{"formula": "CaCo2Ge2", "sg": "I4/mmm", "xc": "r2SCAN", "formation energy [eV/atom]": -0.40}
{"formula": "ScAsTe", "sg": "P4/nmm", "xc": "r2SCANh", "volume [Å³/atom]": 22.2}
{"formula": "Sr2Ir2Ge (11-1) surface", "sg": "C2/c", "case": "slab: large", "xc": "BEEF-vdW, on RPBE's structures", "adsorption energy of C by BEEF-vdW [eV]": 1.68, "adsorption energy of O by BEEF-vdW [eV]": -1.39, "adsorption energy of C less that of O by BEEF-vdW [eV]": 3.071}
{"formula": "aluminum tantalate (001) surface", "sg": "C2/m", "xc": "r2SCAN", "ionization potential [eV]": 7.15}